Calculated properties

With r2SCAN ΔSCF on r2SCAN+rVV10 geometries, we obtain for a Ga atom (bonded to 3 C, and to O of the surface) of intact adsorbed GaEt3 on amorphous Al2O3 with 7.2 F per nm² (coverage 0.90 per nm²) (remark: its lab check passed, but had no case like this; one small patch, and a learned potential made the glass; the surface is metastable, as it has a lower form; its calibration, in a metal, may not carry over; a bond of the surface opens) a Ga 2p3/2 core-level binding energy (CLBE, from the surface's pre-adsorption vacuum level, aligned to one measured peak) of 1123.86 eV.
With harmonic transition-state theory on rev-vdW-DF2, we obtain for the reaction Ru(EtCp)(dmpd)* → Ru(cyclo[C(CHCH3)CHCHCHCH])(dmpd)* + H* on Ru(0001) precovered with 7.5 CO per nm² (1.59 nm² cell, dmpd: 2,4-dimethylpentadienyl) (remark: this method missed its lab check on clean surfaces' barriers; may be too fast, as any rise to the separated fragments isn't counted) a log10 of the forward rate coefficient in s⁻¹ at 200 °C of 10.9, a log10 of the forward rate coefficient in s⁻¹ at 300 °C of 11.3 and a log10 of the forward rate coefficient in s⁻¹ at 400 °C of 11.7.
With r2SCAN+rVV10, we obtain for Hf(NMe2)4 adsorbed on bare Ge(111), with adatoms and rest atoms (2×2) (not dissociated, surface concentration 0.60E14 cm-2) (remark: this method missed its lab check) an adsorption energy, defined as E(adsorbate/surface) − E(surface) − E(free adsorbate) of -1.39 eV.
With HSE06 on r2SCAN geometries, we obtain for an O atom (bonded to 3 In and 1 Zn; 3.63 Å from the defect) at an O vacancy (charge +2; the missing O was bonded to 3 In and 1 Zn; nearest metals In at 2.0 Å, Zn at 2.2 Å, In at 2.4 Å, In at 2.5 Å and In at 3.5 Å) in amorphous In-Zn-O with In:Zn = 1:1 (remark: such values missed their lab check; a learned potential made the glass) a ¹⁷O C_Q of -1.43 MHz.
With r2SCAN, we obtain for a Zn atom (bonded to 4 O; 4.00 Å from the defect) at an O vacancy holding two H (charge +2; as one H on metal and a hydroxyl; the missing O was bonded to 4 In; nearest metals In at 2.1 Å, In at 2.5 Å, In at 2.6 Å, In at 3.1 Å and In at 3.7 Å) in amorphous oxide with a metal composition of In:Ga:Zn = 3:1:1 (remark: such values missed their lab check; a learned potential made the glass) a ⁶⁷Zn quadrupole coupling constant (C_Q) of 19.9 MHz and a quadrupolar asymmetry of 0.42.
Calculations on a free-standing 1.65 nm diameter [100] nanowire of NbAs [I41md] (42 atoms per repeat, as Nb21As21, 300 K, current along the wire, by projection on atomic spheres) with r2SCAN (remark: partly reconstructed from the ideal cut; magnetic here, unlike the bulk, perhaps spuriously; its moments gain little, and may vanish with more k-points) yield a relative contribution of under-coordinated atoms to the ballistic conductance of 62.0 %.
With a mean-field microkinetic model on r2SCAN+rVV10//rev-vdW-DF2 (worse than guessing on published processes), we obtain for ABC-type thermal ALD of Mo on Mo(110) (A = MoF<sub>5</sub>, B = HI, C = H<sub>2</sub>) (doses: 10 Pa for 2 s then 100 Pa for 10 s then 100 Pa for 10 s, with 5 s purges) (remark: this model missed its lab check; self-limited growth; growth that counts as self-limited may still rise with the dose) a net Mo loading per cycle at T = 300 °C of 0.33 atoms/nm².
With RPBE//r2SCAN+rVV10, we obtain for the removal of one surface atom as Au(g) on Au(100) surface carrying 0.7 adsorbed hydrogen atoms per nm², with no termination before adsorption (surface unit cell of 1.34 nm²) (remark: not checked against measurements; an upper bound) a ΔE<sub>removal</sub> at the most favorable site found, with any ligands drawn from the surface of 2.90 eV.
With rev-vdW-DF2, we obtain for SiCl<sub>4</sub> at the Si-terminated (111) surface of CoSi<sub>2</sub> precovered by 0.7 iPr-dad per nm² (1.49 nm² cell, iPr-dad: 1,4-diisopropyl-1,4-diazabutadiene) (remark: this method missed its lab check on clean surfaces; the clean surface's cell may differ in width) a change in E<sub>ads</sub> with respect to the pristine surface (positive = less strongly bound) of -0.12 eV.
With HSE06, we obtain for P on Ge's site next to interstitial O in zinc-blende SiGe [F-43m] (an ordered alloy, charge 0, spin 1/2, about Cs symmetry, nucleus: Si with 1 P at 2.32 Å and 3 Ge at 2.37 to 2.41 Å, 2.32 Å from the atom with the most spin, mean of 2 alike) (remark: this charge is never the stable one; probably depends on the cell's size; sensitive to the k-mesh) a site spin magnetisation (Voronoi-cell integration) of 0.070 electrons, a net s-electron spin within the atom's projector augmented-wave sphere of 0.007 electrons, an atomic p spin population ρ<sub>p</sub> (PAW sphere) of 0.017 electrons and a d-orbital spin population in the atom's PAW sphere of 0.002 electrons.
Calculations on an O atom (bonded to 3 In; 3.19 Å from the defect) at an O vacancy holding two H (charge 0; as two H on metals; the missing O was bonded to 2 In, 1 Ga and 1 Zn; nearest metals Zn at 2.1 Å, Ga at 2.1 Å, In at 2.2 Å, In at 2.3 Å and In at 3.4 Å) in amorphous oxide with a metal composition of In:Ga:Zn = 5:1:3 with LAK on r2SCAN geometries (remark: such values missed their lab check; a learned potential made the glass) yield a ¹⁷O C_Q of 4.82 MHz.
With rev-vdW-DF2//r2SCAN+rVV10, we obtain for the etch step CCl4(g) → CCl3 (on 2 Mg) + Cl (on 2 Mg), where the CCl3 is held only through its Cl, with no bond from its C to the surface (CCl4 breaking its C-Cl bond) on MgO(100) (clean surface) (1.41 nm² supercell) (remark: not checked against measurements; a far lower form of the product probably exists; the saddle may be that of another motion) a reverse activation barrier of 0.06 eV.
Calculations on Zn at the Σ9 (221)[1-10] symmetric tilt grain boundary in fcc Rh (substituting for Rh 3.6 Å from the boundary plane, one solute atom per 0.87 nm²) with r2SCAN (remark: this method missed its lab check) yield a segregation energy from substitutional solution in bulk rhodium (negative when the solute is bound) of -0.09 eV.
With PBEsol + harmonic transition-state theory on rescaled r2SCAN geometries and vibrations, we obtain for Cl hopping between interstitial positions in tetragonal MoSi<sub>2</sub> [I4/mmm] (Cl kicks out Si and occupies its site during migration, slowest axis ∥ [001]) (remark: not checked against measurements; one saddle of the network is mostly a move of host atoms, with an assumed prefactor; most of the impurity would be trapped at vacancies, so a measured diffusivity would be lower) a log₁₀[D(100 °C)/(m² s⁻¹)] of -28.6, a log₁₀[D(400 °C)/(m² s⁻¹)] of -18.0, a log₁₀[D(800 °C)/(m² s⁻¹)] of -13.2, an apparent activation energy of the diffusion coefficient at 400 °C of 1.76 eV and a log₁₀[D₀/(m² s⁻¹)] at 400 °C of -4.8.
With PBEsol on r2SCAN geometries, we obtain for an additional palladium atom in the amorphous Ru<sub>70</sub>Ta<sub>30</sub> matrix (starting positions at the largest voids, after relaxation, mean over sites) (remark: the same calculation in r2SCAN missed its lab check; a learned potential made the glass; some hops end in hardly any well; single hops understate the barrier to diffusion) a lowest single-hop migration barrier of 1.84 eV.
With HSE06 on r2SCAN geometries, we obtain for a Ga atom (with a share of the trapped electrons; neighbours O at 1.81, 1.96 and 1.99 Å; nearest metal Ga at 2.59 Å; 1.46 Å from the defect) at an O vacancy with one H 2.8 Å away (charge -1; as H on metal; the missing O was bonded to 2 Ga and 1 Zn; the metals nearest to the vacant site are Ga at 1.5 Å, Ga at 1.5 Å, Zn at 2.6 Å, Ga at 3.5 Å and Zn at 3.5 Å) in amorphous Ga-Zn-O with Ga:Zn = 2:1 (remark: such values missed their lab check; a learned potential made the glass; metals trap two of the electrons) a nuclear quadrupole coupling constant C_Q of ⁷¹Ga of -32.3 MHz and a quadrupolar asymmetry of 0.34.
Calculations on the band of the Si-O stretch of OH bonded to Si (mixed with the motion of the slab's own bonds; the lower in wavenumber of 2 such; 2 modes per cell) at the reacting site after the step O-H* + SiMe3(NEt2) → O-SiMe2(NEt2)* + CH4 on hydroxylated α-cristobalite SiO<sub>2</sub>(101) (single silanols, 4.9 OH/nm²) (1.6 nm² supercell) with r2SCAN+rVV10 (remark: the product may have lower forms) yield an average interatomic distance in the bonds that stretch of 1.629 Å, a bond-parallel Cartesian force constant k<sub>∥</sub> between the two bonded atoms of 26.2 eV/Å² and an assigned motion's contribution to the vibrational band of 66 %.
Calculations on an O atom (neighbours Ga at 1.80 Å (which has 3 O), Ga at 1.91 Å (5 O), Ga at 1.95 Å (5 O); 3.27 Å from the defect) at an O vacancy holding one H (charge 0; as H on metal; the missing O was bonded to 2 Ga and 1 Zn; nearest metals Ga at 1.6 Å, Ga at 1.9 Å, Zn at 2.3 Å, Ga at 3.0 Å and Ga at 3.3 Å) in amorphous Ga-Zn-O with Ga:Zn = 5:1 with HSE06 on r2SCAN geometries (remark: not checked against measurements; a learned potential made the glass; this form is never the stable one in HSE06) yield an isotropic component of the ¹⁷O hyperfine tensor of -42.1 MHz, a principal ¹⁷O hyperfine coupling constant of smallest magnitude of -31.5 MHz, a ¹⁷O HFC tensor principal value of intermediate magnitude of -32.3 MHz and a principal value of A(¹⁷O) with the largest magnitude of -62.5 MHz.
Calculations on a Ga atom (neighbours O at 1.80, 1.88 and 1.92 Å; H at 1.63 Å; nearest metal In at 2.97 Å; 1.63 Å from the defect) at interstitial H (charge -1; as H on metal; nearest metals Ga at 1.6 Å, In at 2.0 Å, Zn at 3.0 Å, Ga at 3.1 Å and In at 3.5 Å) in amorphous In-Ga-Zn oxide (In:Ga:Zn = 2:3:1) with HSE06 on r2SCAN geometries (remark: such values missed their lab check; a learned potential made the glass; usually not the lowest form at this charge; includes a lasting rearrangement of the glass) yield a nuclear quadrupole coupling constant C_Q of ⁷¹Ga of 24.5 MHz and a quadrupolar asymmetry of 0.79.
Calculations on an additional iridium atom in the amorphous Ta<sub>2</sub>O<sub>5</sub> matrix (Fermi level in the centre of the gap) with PBEsol on r2SCAN geometries (remark: not checked against measurements; a learned potential made the glass) yield an equilibrium charge state of 3 e.
With r2SCAN+rVV10, we obtain for ZrO<sub>2</sub> in the tetragonal P42/nmc phase with 1.56% anion-site C substitution and compensating vacancies on 1.56% of the O sites (σ = 0, Zr<sub>32</sub>CO<sub>62</sub> supercell) a volume per cation site of 33.56 Å3.
With r2SCAN+rVV10, we obtain for the band of the scissor of CH2 bonded to C and N (mixed with the antisymmetric deformation of CH3 bonded to C; the lower in wavenumber of 2 such; one mode per cell) at the reacting site before the step N-Hf(NH2)(NEtMe)2* + NH3 → N-Hf(NH2)2(NEtMe)* + HNEtMe (earlier: Hf(NEtMe)4 binds at N-H and loses NEtMe as HNEtMe, then NH3 replaces the grafted group's NEtMe with NH2, releasing HNEtMe) on β-Si<sub>3</sub>N<sub>4</sub>(0001) surface terminated with 6.0 NH<sub>2</sub> and 6.0 NH per nm² (1.5 nm² supercell) (remark: such values missed their lab check in r2SCAN+rVV10) a wave number (harmonic) of 1463 1/cm.
With r2SCAN on r2SCAN+rVV10 geometries, we obtain for γ-polytype InSe (R3m) where Zn occupies 6.25% of the In sites, dopant density 1.1 × 10²¹ cm⁻³ (bulk layered, fixed cell of the undoped crystal (r2SCAN+rVV10), periodic neutral dopants, lower-half site (along z) with 3 Se and 1 In nearest neighbors, 3m site, SOC excluded) (remark: the same calculation in HSE06 missed its lab check; another form is close in energy, and other methods may prefer it) a blue shift of the absorption edge of 0.635 eV.
Calculations on Se on As's site next to a vacancy of As in zinc-blende GaAs [F-43m] (net spin 1 μB at charge -1 and 0 μB at charge -2, in a metastable form at charge -1) with HISS (remark: one charge is never the lowest (negative U); the same atoms are lower as another defect; it has rearranged away from the named sites; such values missed their lab check) yield a Franck–Condon shift d<sub>FC</sub> in charge state -1, from the geometry of charge state -2 of 0.15 eV, a Huang–Rhys S of the final charge state -1 after a vertical transition at the geometry of charge state -2 of 8.8, an effective phonon frequency ħΩ for charge state -1 in the -1/-2 configuration coordinate diagram of 17 meV, a Franck–Condon shift d<sub>FC</sub> in charge state -2, from the geometry of charge state -1 of 0.27 eV, a Huang–Rhys S of the final charge state -2 after a vertical transition at the geometry of charge state -1 of 12 and an effective phonon frequency ħΩ for charge state -2 in the -1/-2 configuration coordinate diagram of 22 meV.
With PBE0-D3(BJ)//ωB97X-D3(BJ), we obtain for the pre-reaction complex of the gas-phase protolysis W(CH<sub>3</sub>)<sub>4</sub>(NH<sub>2</sub>)<sub>2</sub> + NH<sub>3</sub> → W(CH<sub>3</sub>)<sub>3</sub>(NH<sub>2</sub>)<sub>3</sub> + CH<sub>4</sub> (S = 0) (remark: not checked against measurements) a relative enthalpy ΔH at 298 K (isolated reactants taken as zero) of -34.3 kJ mol⁻¹.
Calculations on the Cl adatom on the (100) surface of cubic NTi [Fm-3m] (stepped (501) surface without reconstruction, 10.5 Å terraces, step edges parallel to [010], one Cl for every 8.4 Å of step, at the terrace center and 1-fold coordinated by terrace Ti) with PBEsol (remark: converged only to about 0.04 eV) yield a work-function change relative to the clean surface, lower of 2 distinct values of 0.91 eV and a work-function change relative to the clean surface, higher of 2 distinct values of 1.11 eV.
Calculations on the third transition state in the aqueous cleavage of the Al-P bond of AlCl2(H2O)-PH2 (a cluster model of AlP) by H3PO4 (3 further explicit waters, etchant at 1 mol/L, a path on which the metal first binds the new group; at this point: H transfer) with ωB97M-V/SMD//B3LYP-D4 yield a WBI(Al–P_leaving) of 0.48, an IAO charge on the central Al atom of 1.08 e and an IAO atomic charge on the departing P atom of 0.24 e.
Calculations on the reaction Ga* + F* + HBr(g) → GaBr* + HF(g) at the added Ga atom (originally bonded to 6 F) on GaF<sub>3</sub>(01-12) with an extra GaF<sub>3</sub> formula unit (surface unit cell of 2.01 nm²) with ωB97M-V//r2SCAN+rVV10 (remark: not checked against measurements) yield a reaction energy of the ligand's uptake of -0.49 eV.
With PBE0-D3(BJ)//ωB97X-D3(BJ), we obtain for the pre-reactive complex in the gas-phase reaction of Al(CH<sub>3</sub>)<sub>2</sub>Cl with CH<sub>3</sub>CH(CH<sub>3</sub>)OH forming Al(CH<sub>3</sub>CH(CH<sub>3</sub>)O)(CH<sub>3</sub>)Cl and CH<sub>4</sub> (S = 0) (remark: not checked against measurements) a relative enthalpy ΔH at 298 K (isolated reactants taken as zero) of -101.3 kJ mol⁻¹.
With RPBE//rev-vdW-DF2, we obtain for the CuI* dissociation step to Cu* + I* on θ-phase CuAl<sub>2</sub>(001), Al termination, 3.4 CH<sub>3</sub>CH(CH<sub>2</sub>)CH<sub>3</sub> per nm² precoverage (1.46 nm² surface supercell) (remark: this method puts whole depositions too far uphill; the surface itself rearranges) an energy change of the surface reaction, each species adsorbed on its own of -0.39 eV.
Calculations on the reaction Al(C2H5)3* → Al(C2H5)2* + C2H5* on Al/Co-terminated CoAl(110) precovered with 4.4 C2H5 per nm² (0.91 nm² cell) with harmonic transition-state theory on rev-vdW-DF2 (remark: this method missed its lab check on clean surfaces' barriers; the layer rearranges into a higher form than its reference, and a lower one may exist; getting through the layer probably has a higher barrier; may be too fast, as any rise to the separated fragments isn't counted) yield a log10 of the reactive sticking coefficient at 300 °C, neglecting site blocking by the layer of -7.0.
With PBEsol, we obtain for random substitution of lutetium by silicon in orthorhombic LuSi [Cmcm] (concentration 12% on the lutetium sublattice, 6.2 per 100 sites overall) (remark: many defects may have changed form on relaxing) a typical spacing from one lutetium atom to the closest other lutetium atom of 3.42 Å, a typical nearest-neighbor distance from Lu to Si of 2.82 Å and a typical spacing from one silicon atom to the closest other silicon atom of 2.42 Å.